compound; symmetry; method; heat of formation [eV atom⁻¹]
CdHgSTe; R3m; PBE; -0.3